formula, space group, system, method, remark, result
Fe4 Ni1, -, "(001) film, thickness of about 7 Å, with substitution of the outermost Fe by Mn", GGA-PBE, -, average distance from each atom to its closest neighbor 2.512 angstrom; thickness d from the bottommost to the topmost atom 5.986 angstrom; separation between a replacement atom and the closest atom in the rest of the thin film 2.563 angstrom
Al2 Ta1 Ti1, Pmmm, "(110) facet, 6.9 Å thick", GGA-PBEsol, -, average distance from each atom to its closest neighbor 2.735 angstrom; film thickness t from the outermost nuclear positions 4.841 angstrom; shortest interatomic contact 2.672 angstrom
Fe5 Mn1, P2/m, "(100) facet, 9.6 Å thick", GGA-PBEsol, doubtful, average distance from each atom to its closest neighbor 2.301 angstrom; film thickness t from the outermost nuclear positions 8.542 angstrom; shortest interatomic contact 2.130 angstrom
Li1 Sc1 Te4, P21/c, "(001) facet, 13.9 Å thick", GGA-PBEsol, -, average distance from each atom to its closest neighbor 2.802 angstrom; film thickness t from the outermost nuclear positions 12.15 angstrom; shortest interatomic contact 2.769 angstrom
Co2 Si1, Pnma, "(100) facet, 7.2 Å thick", GGA-PBEsol, -, average distance from each atom to its closest neighbor 2.274 angstrom; film thickness t from the outermost nuclear positions 6.347 angstrom; shortest interatomic contact 2.213 angstrom
Co1 Fe1 Ni1, -, "(001) film, thickness t ≈ 12 Å (ordered-cell indices), Ru substitution at the outermost Fe sites", GGA-PBE, -, average distance from each atom to its closest neighbor 2.450 angstrom; thickness d from the bottommost to the topmost atom 10.33 angstrom; separation between a replacement atom and the closest atom in the rest of the thin film 2.455 angstrom
Ca1 Sb2, -, "(010) film, thickness of about 9 Å, with substitution of the outermost Ca by La", GGA-PBE, -, average distance from each atom to its closest neighbor 3.023 angstrom; thickness d from the bottommost to the topmost atom 6.657 angstrom; separation between a replacement atom and the closest atom in the rest of the thin film 3.216 angstrom
Cu4 Nb1 Ti1, Amm2, "(110) facet, 5.7 Å thick", GGA-PBEsol, -, average distance from each atom to its closest neighbor 2.499 angstrom; film thickness t from the outermost nuclear positions 4.822 angstrom; shortest interatomic contact 2.447 angstrom
Cu4 S4 Ti1, I-42m, "(001) facet, 10.7 Å thick", GGA-PBE, -, average distance from each atom to its closest neighbor 2.299 angstrom; film thickness t from the outermost nuclear positions 8.130 angstrom; shortest interatomic contact 2.251 angstrom
Ag2 Al5 Cu2 Ni1, Cm, "(010) facet, 8.2 Å thick", GGA-PBEsol, -, average distance from each atom to its closest neighbor 2.471 angstrom; film thickness t from the outermost nuclear positions 6.399 angstrom; shortest interatomic contact 2.361 angstrom
In1 N3 Sc2, Immm, "(001) facet, 14.5 Å thick", GGA-PBE, -, average distance from each atom to its closest neighbor 2.189 angstrom; film thickness t from the outermost nuclear positions 12.98 angstrom; shortest interatomic contact 2.130 angstrom
wurtzite InSb, -, "(10-10) facet, 4.0 Å thick", GGA-PBE, -, average distance from each atom to its closest neighbor 2.842 angstrom; film thickness t from the outermost nuclear positions 2.272 angstrom; shortest interatomic contact 2.842 angstrom
Al3 Cu2 Ir1, Cmmm, "(100) facet, 8.4 Å thick", GGA-PBEsol, -, average distance from each atom to its closest neighbor 2.535 angstrom; film thickness t from the outermost nuclear positions 6.573 angstrom; shortest interatomic contact 2.476 angstrom
Mo2 Ta1, Fmmm, "(100) facet, 4.8 Å thick", GGA-PBEsol, -, average distance from each atom to its closest neighbor 2.515 angstrom; film thickness t from the outermost nuclear positions 2.978 angstrom; shortest interatomic contact 2.456 angstrom
Al3 Co1 Ta1 Ti1, Amm2, "(010) facet, 5.6 Å thick", GGA-PBEsol, -, average distance from each atom to its closest neighbor 2.553 angstrom; film thickness t from the outermost nuclear positions 4.128 angstrom; shortest interatomic contact 2.393 angstrom
S1 Se2 Zn3, P3m1, "(11-20) facet, 8.0 Å thick", GGA-PBE, -, average distance from each atom to its closest neighbor 2.368 angstrom; film thickness t from the outermost nuclear positions 6.500 angstrom; shortest interatomic contact 2.284 angstrom